{"compound": "Al(SO4)F", "space_group": "C2/c, monoclinic", "method": "r²SCAN", "electric field gradient (EFG) Vzz at aluminum nuclei [×10²¹ V/m²]": 0.73, "asymmetry parameter of the electric field gradient at Al": 0.92, "Al quadrupolar coupling magnitude [MHz]": 2.58, "highest nuclear quadrupole resonance frequency of aluminum [MHz]": 0.691, "electric field gradient (EFG) Vzz at sulfur nuclei [×10²¹ V/m²]": 0.99, "asymmetry parameter of the electric field gradient at S": 0.16}
{"compound": "Cr3SiB4", "space_group": "Pmmm, orthorhombic", "method": "r²SCAN", "electric field gradient (EFG) Vzz at silicon nuclei [×10²¹ V/m²]": -1.17, "asymmetry parameter of the electric field gradient at Si": 0.43}